DFT results

Crystal; Space group; Theory; Remark; Net moment [μB/atom]
LiBeAl₃Si₃₃C₃₆; Cm, no. 8; r²SCAN; -; 0.00
Zn₄PS₂Br; I-4, no. 82; r²SCAN; -; 0.00
LiNbO3-type ZnTiO3; R3c; r2SCAN+U; -; 0.00
Ba2YAgO3Te; P4/nmm; r²SCAN; -; 0.00
Na₄CaSc(PO₄)₃; R3c, no. 161; r²SCAN; -; 0.00
BaPt₃O₄; Pm-3n, no. 223; r²SCAN; -; 0.00
CoNi₂CuGa₆; P3m1, no. 156; r²SCAN; -; 0.00
Sr₃RuO₆; P2₁/c, no. 14; r²SCAN; the magnetic order is undecided; 0.20